{"compound": "SiN(C(CH3)(NCH3))(CH3)_ad → Me-amd_ad + Si_ad at the cobalt (0001) surface", "system": "Me-amd: N,N'-dimethylacetamidinate", "method": "r²SCAN+rVV10//rev-vdW-DF2", "remark": "not checked against measurements", "ΔrE for separately adsorbed species [eV]": 0.27}
{"compound": "adsorbate-free Si(100) with tilted dimers in a p(2×2) arrangement", "system": "band of the Si-Cl stretch of Cl bonded to Si (one mode per cell) at the reacting site after the step SiMe3Cl → SiMe3* + Cl*, supercell cross-section 1.2 nm²", "method": "rev-vdW-DF2", "remark": "the product may have lower forms", "ω_harm [cm-1]": 487}
{"compound": "amorphous Ga-Zn mixed oxide with a molar Ga-to-Zn ratio of 1:1", "system": "O atom (bonded to 3 Ga and 1 Zn; 3.30 Å from the defect) at interstitial H (charge -1; as a hydroxyl; nearest metals Ga at 2.4 Å, Zn at 2.5 Å, Zn at 2.5 Å, Ga at 2.8 Å and Ga at 3.0 Å)", "method": "r²SCAN", "remark": "not checked against measurements; a learned potential made the glass; metals trap two of the electrons; without the cell's charged background, about 0.2 eV higher per unit of positive charge; with the core hole its sign may differ", "initial-state chemical shift of the O 1s binding energy from its mean in the defect-free film [eV]": 0.09, "initial-state chemical shift of the O 1s XPS binding energy from the same atom's defect-free value [eV]": -0.24}
{"compound": "Au", "space_group": "Fm-3m", "system": "Nb on Au's site next to a vacancy of Au, in the lowest form on its migration path", "method": "RPBE", "remark": "the same calculation in PBEsol missed its lab check", "V_rel [Å³]": -7.5}
{"compound": "hydroxylated α-Al2O3(0001), with 15.3 bridging OH per nm²", "system": "band of the symmetric Mo-F stretch of F bonded to Mo (one mode per cell) at the reacting site before the step O-H* + (O)2MoF4* → (O)3MoF3* + HF (earlier: MoF6 binds at O-H and loses F as HF, then the grafted group loses F as HF to another O-H), 1.4 nm² cell", "method": "PBEsol", "remark": "not checked against measurements; less sure, as it couples to atoms that were held", "IIR per cell (E ⊥ surface) [km/mol]": 40}
{"compound": "ZrN", "space_group": "Fm-3m", "system": "interstitial Ar diffusion, ground state Ar on a N site with the N atom pushed out, 1 bar Ar, dilute limit, no compound formation", "method": "r²SCAN+rVV10 + harmonic transition-state theory on rescaled r²SCAN geometries and vibrations", "remark": "not checked against measurements; the small cell strains the interstitial, raising its energy; the small cell strains the saddle, raising its energy; one saddle of the network is mostly a move of host atoms, with an assumed prefactor", "log₁₀[Φ/(atoms m⁻¹ s⁻¹)] at 100 °C": -177.1, "log₁₀[Φ/(atoms m⁻¹ s⁻¹)] at 400 °C": -91.4, "log₁₀[Φ/(atoms m⁻¹ s⁻¹)] at 800 °C": -51.6}
{"compound": "R3m InGaZnO4 with F substituted for 1% of the O atoms (4.9×10²⁰ cm⁻³)", "system": "Ga and Zn on distinct layers, neutral supercell dopants, site coordinated by 1 Ga + 3 Zn, host r2SCAN lattice constants, 3m site symmetry, SOC neglected", "method": "LAK on r²SCAN geometries", "remark": "not checked against measurements; another form is close in energy, and other methods may prefer it", "Fermi level position above the conduction band edge of the undoped host in the rigid-band approximation (RBA) at the same electron count [eV]": 0.762, "D(EF) for rigid bands of the pure host at matched electron density [per eV per cm³]": 1.2e+21}
{"compound": "N2H4* → NH2NH* + H* on Mo(321) precovered with 10.8 F/nm²", "system": "cell cross-section 1.11 nm^2", "method": "r²SCAN+rVV10//rev-vdW-DF2", "remark": "the same calculation in rev-vdW-DF2 missed its lab check on clean surfaces' barriers; the layer rearranges into a higher form than its reference, and a lower one may exist", "activation energy from the adsorbed reactant [eV]": 0.85}
{"compound": "In2O3", "space_group": "Ia-3", "system": "bixbyite, tensile strain along [110] with the remaining stresses zero", "method": "r²SCAN", "separation of the indium–oxygen neighbours most extended by the load at 12.5% applied tensile strain [angstrom]": 2.354, "separation of the indium–oxygen neighbours most extended by the load at 15% applied tensile strain [angstrom]": 2.469, "separation of the indium–oxygen neighbours most extended by the load at 16.2% applied tensile strain [angstrom]": 2.566, "separation of the indium–oxygen neighbours most extended by the load at 17.5% applied tensile strain [angstrom]": 2.719}
{"compound": "amorphous In-Ga-Zn oxide (In:Ga:Zn = 3:2:1)", "system": "O atom (bonded to 2 In and 1 Ga; to 2 In, 1 Ga and 1 Zn without the defect; 3.62 Å from the defect) at an O vacancy holding one H (charge +1; as H on metal; the missing O was bonded to 1 In, 1 Ga and 1 Zn; nearest metals Ga at 1.7 Å, In at 2.0 Å, Zn at 3.2 Å, Ga at 3.2 Å and In at 3.7 Å)", "method": "HSE06 on r²SCAN geometries", "remark": "such values missed their lab check; a learned potential made the glass; includes a lasting rearrangement of the glass", "NQCC C_Q for ¹⁷O [MHz]": 5.72}
{"compound": "H_i near the o-Hf0.5Zr0.5O2(100)/a-SiO2 interface", "system": "6.4 Å inside a-SiO2 from interface 1, coordinated by 1 O (q = +1) or 1 Si (q = -1)", "method": "HSE06", "remark": "one site in one model; its depth differs with its charge; this method missed its lab check; includes rebonding", "configuration coordinate displacement ΔQ for the +1/-1 transition [amu^½ Å]": 8.7}
{"compound": "isolated Au adatom on Pt(111) under 1.5% biaxial tensile strain", "method": "PBEsol", "nearest-neighbor Pt distance at the saddle point of the minimum-barrier hop [angstrom]": 2.59, "height above the topmost atom of the clean surface at the saddle point of the lowest-barrier hop [angstrom]": 2.04, "q_Bader(TS), lowest-barrier hop [e]": 0.00, "abs(ms) of the adatom from Hirshfeld partitioning, saddle point of the lowest-barrier hop [μ_B]": 0.00}
{"compound": "gas-phase ligand-exchange reaction Sn(CH3)4 + GeH4 → SnH(CH3)3 + GeH3CH3", "method": "r²SCAN-D4//ωB97X-D3(BJ)", "remark": "not checked against measurements", "ΔH‡(298 K) relative to separated reactants on the singlet surface [kJ mol⁻¹]": 266.3}
{"compound": "Ta_2 on β-Si3N4(10-10) (4.5 NH2 nm⁻² and 4.5 NH nm⁻²)", "system": "minimum-energy configuration found, non-reacted with the surface", "method": "rev-vdW-DF2", "remark": "the same calculation in r2SCAN+rVV10 missed its lab check; may include a change of the surface itself; rests on an intact structure that is metastable against reacting with the surface", "energy per atom to break the cluster up completely into isolated adatoms on the surface [eV]": 1.83, "energy to remove one atom from the cluster as an isolated adatom [eV]": 3.66, "E_form per atom (vs. bulk metal) [eV]": 4.61, "Eb = (E_slab + n E_atom − E_cluster/slab)/n [eV]": 3.65}
{"compound": "vacancy-compensated Be-doped Hf0.5Zr0.5O2 in the antipolar Pbca structure, 3.12% Be on cation sites, 1.56% V_O on O sites", "system": "on a (001) polar-phase template at +2% epitaxial strain, in its own energetically favored orientation, one Zr16Hf15BeO63 quasirandom configuration", "method": "HSE06 on r²SCAN+rVV10 geometries", "remark": "not checked against measurements", "calculated band gap Eg (counting any defect levels) [eV]": 5.49}
{"compound": "clean β-Ga2O3 (010) surface", "system": "ordered monolayer of the amine C12H27N (R-NH2 → RNH2*, R = dodecyl), 4.37 molecules/nm², 3 per cell", "method": "BEEF-vdW on rev-vdW-DF2 geometries", "remark": "this kind of calculation missed its lab check; such changes were mostly too negative; includes a rearrangement of the surface", "work function change upon coating (vacuum level shift, no band bending) [eV]": -2.52}